First-principles data

With r2SCAN+D3(BJ), we obtain for hexagonal Sb2Te (P-3m1) (-0.8% uniaxial strain along [1-100]) a lowest optical phonon at the zone centre (negative if imaginary) of 24.00 cm⁻¹.

Calculations on Ge2Si (#141) (-1% equibiaxial strain in (110)) with GFN1-xTB (tight binding) yield a volume of 23.3 Å³/atom.

With r²SCAN, we obtain for Cd2Zn2Se3Te (Pm) (+4.5% shear strain between [001] and [010]) a computed smallest direct gap of 1.173 eV.

Calculations on Rb4SeTe (R-3m) (-3.6% biaxial strain in the (11-20) plane, other dimensions held) with LDA yield a computed smallest direct gap of 1.756 eV.

Calculations on AlMg2NbO6 (#225) with AM05 yield a mean electron effective mass of 0.32 m_e.

Calculations on Ni3Sn (#139) (-1% equibiaxial strain in (110)) with r²SCAN (remark: without LO-TO splitting) yield a highest zone-center phonon frequency of 266 cm-1.

With r²SCAN, we obtain for coesite (SiO2) (C2/c) (-1.2% biaxial strain in the (100) plane) a lowest optical phonon at the zone centre (negative if imaginary) of 75.87 cm⁻¹, a mean electronic relative permittivity of 2.555 and a long-wavelength refractive index (mean over directions) of 1.599. When unstrained SiO2 (coesite, C2/c) is measured, the refractive index is 1.595 (at 589 nm, mean index, natural mineral). When unstrained SiO2 (phase not stated) is measured, the electronic permittivity is 2.37.

Calculations on CdHgMn2Te4 (#156) (in the CdHgZn2Te4 lattice) with PBEsol+DMFT yield a largest lasting moment of a d shell in the paramagnet of 4.802 μB and a largest instantaneous moment of a d shell of 4.823 μB.